{"compound": "Mg2CdZn3O6", "space_group": "Cm", "method": "r²SCAN+D3(BJ)-ATM", "energy of mixing from MgZnO2 and CdZnO2 in the R3m structure [meV/atom]": -6.609}
{"compound": "orthorhombic ordered Sn0.5Si0.25Ge0.25O2", "space_group": "Immm", "method": "PBEsol", "shear modulus (Hill average) [GPa]": 115.0, "Young's modulus (Hill average) [GPa]": 295.4, "energy of mixing from SnGeO4 and SnSiO4 in the Cmmm structure [meV/atom]": 3.102, "hole mass (harmonic mean over directions) [m_e]": 1.336, "highest zone-centre vibration of the computed cell [cm⁻¹]": 800.5}